Calculated properties

HSE06 gives MnNi3Zn2 (P-3m1) a near-Fermi-level density of states (DOS, window half-width ≈ 0.4 eV) of 0.203 states/eV per atom, a spin polarization around the Fermi energy of 15.05 % and a maximum spin magnetic moment on a single atom of 3.968 μ_B.
r2SCAN predicts that a Pd3AgTe(010) slab (P2_1/m) (slab thickness = 7.1 Å) has a γ_surf of 0.87 J m⁻².
Experimentally, AgInS2 (I-42d) has a band gap of 1.91 eV (chalcopyrite, 300 K, direct, photoconductivity). r2SCAN50 predicts that chalcopyrite AIS has a calculated max. energy gap near EF of 4.226 eV and a calculated E_LUMO − E_HOMO of 4.226 eV.
r2SCAN+rVV10 predicts that MgPbSe2 (R3m) has a CBM effective mass of 0.37 mₑ.
r2SCAN predicts that the point defect Cl_S (site 3 of 3) in Zn5S3Te2 (R3m) (1 in every 12 substituted) has an energy of substitution of 1.48 eV.
LAK gives the point defect Sb_Ti in Ti2Rh (I4/mmm) (with 25% antimony) a near-Fermi-level density of states (DOS, window half-width ≈ 0.4 eV) of 0.655 states/eV per atom.
r2SCAN gives an InGa3(100) slab (I4/mmm) (slab thickness = 4.1 Å) a γ_surf of 0.55 J m⁻².
rev-vdW-DF2 predicts that a Sr3Rh4Zn2(110) slab (C2/m) (slab thickness = 8.0 Å) has a vacuum work function of 3.22 eV.